Simulation summary

Mg at the W(001)/TiN(001) coincidence interface, solute coverage 1 atom per 0.80 nm², 8:9 coincidence cell, 45° rotation, TiN strained -0.2% and -0.2% by r2SCAN meta-GGA (remark: not checked against measurements; an idealized interface, with no sites tried inside the TiN) -> free-surface segregation energy of a substitutional solute in bulk tungsten, segregated to the TiN fracture surface (negative if bound) -0.16 eV